Simulation summary

* Bi6La5Sr (space group C2/m): r²SCAN+rVV10 plasma frequency 2.32 eV, rms Fermi velocity 4.47 ×10⁵ m/s, resistivity times mean free path 44.3 ×10⁻¹⁶ Ω m², lowest plasma frequency 2.29 eV, highest plasma frequency 2.35 eV, resistivity times mean free path along best axis 43.0 ×10⁻¹⁶ Ω m²
* PtPdRhTi (space group Pmmm): r2SCAN shear modulus 113 GPa, Young's modulus 292 GPa, Poisson ratio 0.29, density 12.9 g/cm³, hydrostatic bulk modulus 237 GPa, universal anisotropy index 0.37